At the LDA level, LiV2O4 (No. 227) (under uniaxial strain of -1.5% in the [001] direction) shows a calculated bandgap of 0.00 eV.

According to PBE, Li2MnCoP2 (No. 115) (biaxial ε∥ = +0.5%, (001) plane) has a lowest zone-center optical phonon frequency (negative if imaginary) of 229.6 cm-1.

According to r2SCAN, KZnErH6 (No. 156) (remark: not the ground state) has a calculated bandgap of 0.20 eV.

At the PBE level, Co4FePt3 (No. 139) shows a volume of 13.1 Å³ per atom.

According to PBE, ordered Hg0.5Zn0.5S (No. 8) has a volume of 23.3 Å³ per atom.

According to r2SCAN, TaNb2VO10 (Pm) (at 6 GPa) has a longest Ta–neighbour distance in the first coordination sphere of 2.163 angstrom and a relative change in volume ΔV/V0 of -8.927 %.

According to PBE, NbMoN2 (No. 164) (under uniaxial strain of -3% in the [0001] direction) has a volume of 10.3 Å³ per atom.

At the EAM (force field) level, Fe5Co3Ni2 (No. 65) (remark: doubtful: it relaxed to a cell whose proportions differ from the given one's by over 8%) shows a Voigt–Reuss–Hill shear modulus of 56.66 GPa and a VRH Young's modulus of 152.3 GPa.

According to SevenNet-l3i5 (machine-learned potential), RhAuCu2Zn4 (Pmmm) (remark: without LO-TO splitting) has a maximum zone-center phonon frequency (no LO-TO splitting) of 205 cm-1.

According to PBEsol, CuInAsCl (No. 24) (biaxial ε∥ = +2.4%, (001) plane) has a cell parameter a of 5.983 angstrom, a cell length b of 6.243 angstrom, a unit-cell edge length c of 10.42 angstrom, a ρ_calc of 4.926 g/cm3, a mean distance to the closest neighbouring atom of 2.425 angstrom and a shortest Cu nearest-neighbour distance of 2.332 angstrom.

According to r2SCAN, NdPd2Si2 (No. 139) (biaxial ε∥ = +0.8%, (001) plane) has a density of states within about 0.2 eV of the Fermi energy of 0.624 states/eV per atom, a near-EF spin polarization of 10.23 % and a largest local spin magnetic moment μ_spin of 2.790 μ_B.

According to r2SCAN, AuGa2AlP4 (No. 6) has a density of states within about 0.2 eV of the Fermi energy of 0.303 states/eV per atom.

According to rSCAN, In6Te7 (No. 11) (remark: doubtful: it includes the strain energy of another functional's geometry) has a formation energy per atom of -0.36 eV/atom.

At the optB88-vdW level, PtReTe4 (No. 10) shows a formation energy per atom of 0.08 eV/atom.

According to PBEsol, ordered Sn0.125Si0.375Ge0.5 (No. 156) has a formation energy per atom of 0.06 eV/atom.

At the PBE level, ZnGa2 (No. 140) shows a calculated bandgap of 0.00 eV.